1. the gas-phase dissociative ionization e⁻ + SiOI2 → SiI2⁺ + O + 2 e⁻: B2GP-PLYP-D3(BJ)//ωB97X-D3(BJ) (remark: not checked against measurements) thermochemical threshold energy at 0 K 14.10 eV
2. gas-phase ion-pair formation e⁻ + SnH3(NHtBu) → SnH2(NHtBu)⁺ + H⁻ + e⁻: r2SCAN-D4//ωB97X-D3(BJ) (remark: not checked against measurements) thermochemical threshold energy at 0 K 8.83 eV
3. IrCl2(OH)⁺ formation from gas-phase IrCl3(OH) (e⁻ + IrCl3(OH) → IrCl2(OH)⁺ + Cl + 2e⁻): CCSD(T)//ωB97X-D3(BJ) (remark: not checked against measurements) thermochemical threshold energy at 0 K 11.42 eV
4. the gas-phase dissociative ionization e⁻ + InMe(NMe3) → In(NMe3) + CH3⁺ + 2 e⁻: B2GP-PLYP-D3(BJ)//ωB97X-D3(BJ) (remark: not checked against measurements) thermochemical threshold energy at 0 K 12.01 eV
5. the gas-phase dissociative ionization e⁻ + pyrazole → C3H3N2 (SMILES C1=C[N]N=C1) + H⁺ + 2 e⁻: ωB97M-V//ωB97X-D3(BJ) thermochemical threshold energy at 0 K 18.10 eV
6. the gas-phase dissociative electron attachment e⁻ + RuBr(CO)2 → Ru(CO)2 + Br⁻: CCSD(T)//ωB97X-D3(BJ) (remark: not checked against measurements) thermochemical threshold energy at 0 K 0.04 eV
7. appearance of Br⁺ from gaseous CrBr4 under electron impact (co-products: CrBr3 + 2 e⁻): r2SCAN-D4//ωB97X-D3(BJ) (remark: not checked against measurements) thermochemical threshold energy at 0 K 14.23 eV
8. gas-phase dissociative electron attachment e⁻ + TaF5(OMe2) → TaF5⁻ + Me2O: r2SCAN-D4//ωB97X-D3(BJ) (remark: not checked against measurements) thermochemical threshold energy at 0 K 0.04 eV
9. gas-phase ion-pair formation e⁻ + SiMe2(OiPr) → SiMe2⁻ + OiPr⁺ (rearranged) + e⁻: B2GP-PLYP-D3(BJ)//ωB97X-D3(BJ) (remark: not checked against measurements) thermochemical threshold energy at 0 K 9.10 eV
10. fragmentation of a free NiBr molecule into atomic nickel and the Br⁻ anion upon electron capture: B2GP-PLYP-D3(BJ)//ωB97X-D3(BJ) (remark: not checked against measurements) thermochemical threshold energy at 0 K 0.15 eV
11. gas-phase dissociative ionization e⁻ + TaCl(OEt) → TaCl + OEt⁺ (rearranged) + 2 e⁻: r2SCAN-D4//ωB97X-D3(BJ) (remark: not checked against measurements; a ground state's spin is unsure) thermochemical threshold energy at 0 K 12.00 eV
12. gas-phase dissociative electron attachment e⁻ + Hf(NMe2)3(OiPr) → Hf(NMe2)2(OiPr) + NMe2⁻: r2SCAN-D4//ωB97X-D3(BJ) (remark: not checked against measurements) thermochemical threshold energy at 0 K 3.42 eV
13. appearance of Cl⁺ from gaseous SnCl4(OH2) under electron impact (co-products: SnCl3(OH2) + 2 e⁻): B2GP-PLYP-D3(BJ)//ωB97X-D3(BJ) (remark: not checked against measurements) thermochemical threshold energy at 0 K 16.28 eV
14. gas-phase DEA pathway from CF3CH2OCF2CHF2 to the fragment anion CF3CH2⁻ and its neutral counterpart CHF2CF2O, parent molecule: 1,1,2,2-tetrafluoroethyl 2,2,2-trifluoroethyl ether: B2GP-PLYP-D3(BJ)//ωB97X-D3(BJ) (remark: not checked against measurements) thermochemical threshold energy at 0 K 2.51 eV
15. gas-phase ion-pair formation e⁻ + MeCpH → C6H7⁺ (SMILES [CH2]C1=CC=CC1) + H⁻ + e⁻, parent molecule: 1-methylcyclopentadiene: CCSD(T)//ωB97X-D3(BJ) (remark: not checked against measurements) thermochemical threshold energy at 0 K 9.76 eV
16. the gas-phase ion-pair formation e⁻ + HfCl3(acac) → HfCl3⁺ + acac⁻ + e⁻, acac: acetylacetonato: PBE0-D3(BJ)//ωB97X-D3(BJ) (remark: not checked against measurements) thermochemical threshold energy at 0 K 10.53 eV
17. gas-phase formation of the bare Se⁺ ion via e⁻ + Se(OH) → Se⁺ + OH + 2e⁻: B2GP-PLYP-D3(BJ)//ωB97X-D3(BJ) (remark: not checked against measurements) thermochemical threshold energy at 0 K 12.39 eV
18. formation of the Sn(NH2)⁺/Cl⁻ ion pair in electron collisions with free SnCl(NH2) molecules: r2SCAN-D4//ωB97X-D3(BJ) (remark: not checked against measurements) thermochemical threshold energy at 0 K 7.27 eV
19. gas-phase dissociative ionization e⁻ + GeMe2(vinyl) → GeMe2 + C2H3⁺ + 2 e⁻: PBE0-D3(BJ)//ωB97X-D3(BJ) (remark: not checked against measurements; a structure keeps a stray imaginary mode) thermochemical threshold energy at 0 K 11.22 eV
20. gas-phase ion-pair formation e⁻ + CF3CH=CF2 → CF3CCF2⁺ (rearranged) + H⁻ + e⁻, parent molecule: 1,1,3,3,3-pentafluoropropene: r2SCAN-D4//ωB97X-D3(BJ) (remark: not checked against measurements) thermochemical threshold energy at 0 K 11.77 eV
21. appearance of F⁺ from gaseous MnF4 under electron impact (co-products: MnF3 + 2 e⁻): r2SCAN-D4//ωB97X-D3(BJ) (remark: not checked against measurements) thermochemical threshold energy at 0 K 20.60 eV
22. the gas-phase dissociative ionization e⁻ + SeF4 → SeF3 + F⁺ + 2 e⁻: B2GP-PLYP-D3(BJ)//ωB97X-D3(BJ) (remark: not checked against measurements) thermochemical threshold energy at 0 K 21.16 eV
23. gas-phase dissociative electron attachment e⁻ + Rh(EtCp)2 → Rh(EtCp) + EtCp⁻: ωB97M-V//ωB97X-D3(BJ) (remark: not checked against measurements) thermochemical threshold energy at 0 K 2.11 eV
24. polar dissociation of an isolated SiH(NH2)3 molecule to SiH(NH2)2⁺ and NH2⁻ by electron impact: ωB97M-V//ωB97X-D3(BJ) (remark: not checked against measurements) thermochemical threshold energy at 0 K 9.85 eV
25. the gas-phase dissociative ionization e⁻ + In(NCO) → In⁺ + NCO + 2 e⁻: ωB97M-V//ωB97X-D3(BJ) (remark: not checked against measurements) thermochemical threshold energy at 0 K 9.90 eV
26. dissociative attachment process e + SnCl2Br2 → Cl + SnClBr2⁻ in the gas phase: ωB97M-V//ωB97X-D3(BJ) (remark: not checked against measurements) thermochemical threshold energy at 0 K -0.53 eV
27. the gas-phase dissociative electron attachment e⁻ + SiH3(SH) → SiH2(SH)⁻ + H: PBE0-D3(BJ)//ωB97X-D3(BJ) (remark: not checked against measurements) thermochemical threshold energy at 0 K 1.98 eV
28. the gas-phase ion-pair formation e⁻ + TiOI → TiI⁺ + O⁻ + e⁻: PBE0-D3(BJ)//ωB97X-D3(BJ) (remark: not checked against measurements) thermochemical threshold energy at 0 K 12.31 eV
29. electron-induced fragmentation of gas-phase LuS into S⁺, a neutral lutetium atom and 2 outgoing electrons: B2GP-PLYP-D3(BJ)//ωB97X-D3(BJ) (remark: not checked against measurements; includes a large, rough spin-orbit shift; an atom's spin-orbit lowering may be too small) thermochemical threshold energy at 0 K 15.51 eV
30. gas-phase dissociative ionization e⁻ + 4-MeOC6H4NH2 → C7H7O (SMILES COc1cc[c]cc1) + NH2⁺ + 2 e⁻, parent molecule: 4-methoxyaniline: ωB97M-V//ωB97X-D3(BJ) thermochemical threshold energy at 0 K 15.58 eV
31. dissociative attachment process e + TiCl2(NH3) → Cl⁻ + TiCl(NH3) in the gas phase: r2SCAN-D4//ωB97X-D3(BJ) (remark: not checked against measurements; a ground state's spin is unsure) thermochemical threshold energy at 0 K 1.54 eV
32. dissociative attachment process e + IrI3 → I + IrI2⁻ in the gas phase: B2GP-PLYP-D3(BJ)//ωB97X-D3(BJ) (remark: not checked against measurements; includes a large, rough spin-orbit shift; a ground state's spin is unsure) thermochemical threshold energy at 0 K -1.45 eV